Calculated properties

Ga₇C (No. 42) by DFT-r2SCAN → formation energy per atom 0.0 eV per atom
Li₂CuFeRh₄O₉ (No. 160) by r2SCAN+U → density 6.46 g/cm^3, energy relative to competing phases 32 meV per atom